Calculated properties

[DFT-LDA] polar orthorhombic (Pca21) HfO2 with Ca on 6.25% of the cation sites and W on 6.25% of the cation sites, stress-free, one quasi-random Hf28Ca2W2O64 cell (remark: not checked against measurements): mean optical dielectric constant = 5.29